formula; case; functional; remark; energy relative to the polar Pca21 phase [meV per formula unit]
monoclinic (P21/c) HfO2 with Ce on 12.5% of the cation sites, with the dopants filling adjacent cation planes in turn, normal to the polar phase's a axis; stress-free, Hf28Ce4O64 cell; LDA; not checked against measurements; -28.3
HfO2 in the orthorhombic Pbcn structure with 25% Ti substitution on the cation sublattice; 0 GPa, Hf24Ti8O64 quasirandom supercell, single configuration; r2SCAN+rVV10; not checked against measurements; -15.7
Te-doped antipolar orthorhombic Pbca ZrO2 with 12.5% of the cation sites occupied by Te; 0 GPa, Zr28Te4O64 quasirandom supercell, single configuration; r²SCAN; not checked against measurements; 15.0
Sm-substituted m-phase HfO2 (P21/c) with a Sm cation fraction of 6.25% and a compensating O-vacancy fraction of 1.56%; 0 GPa, Hf30Sm2O63 quasirandom supercell, single configuration; LDA; not checked against measurements; -31.0
Te-doped antipolar orthorhombic Pbca ZrO2 with 3.12% of the cation sites occupied by Te; 0 GPa, Zr31TeO64 quasirandom supercell, single configuration; r2SCAN+rVV10; not checked against measurements; -9.2
(Lu,Ta)-codoped Hf0.5Zr0.5O2 in the non-polar Pbcn phase, with Lu on 6.25% and Ta on 6.25% of cation sites; 0 GPa, Hf14Zr14Lu2Ta2O64 quasirandom supercell, single configuration; r²SCAN; not checked against measurements; 37.2
antipolar orthorhombic (Pbca) ZrO2 with Si on 6.25% of the cation sites, with the dopants filling adjacent cation planes in turn, normal to the polar phase's b axis; stress-free, Zr30Si2O64 cell; r²SCAN; not checked against measurements; 17.4
antipolar orthorhombic ZrO2 (Pbca) with 6.25 cat.% Al, 6.25 cat.% Sc and charge-compensating oxygen vacancies (3.12% of O sites); 0 GPa, Zr28Al2Sc2O62 quasirandom supercell, single configuration; r2SCAN+rVV10; "not checked against measurements; a more distorted form of the stress-free polar phase is lower"; -7.7
monoclinic (P21/c) ZrO2 with Y on 3.12% of the cation sites, Ga on 3.12% of the cation sites and compensating vacancies on 1.56% of the O sites; stress-free, one quasi-random Zr30YGaO63 cell; LDA; not checked against measurements; -31.7
antipolar Pbca-HfO2 with 6.25% of the host cations replaced by indium and 6.25% by niobium; 0 GPa, Hf28In2Nb2O64 quasirandom supercell, single configuration; r2SCAN+rVV10; not checked against measurements; -16.7
monoclinic (P21/c) ZrO2 with Fe on 12.5% of the cation sites and compensating vacancies on 3.12% of the O sites; stress-free, one quasi-random Zr28Fe4O62 cell; r²SCAN; not checked against measurements; -36.1
monoclinic (P21/c) ZrO2 with Ce on 6.25% of the cation sites; stress-free, one quasi-random Zr30Ce2O64 cell; r²SCAN; not checked against measurements; -36.8